DFT results

Task: estimate the rev-vdW-DF2 result for RhH(CO)2/Rh(111).
Answer: rhodium–hydrogen bond length in the adsorbate 1.71 Å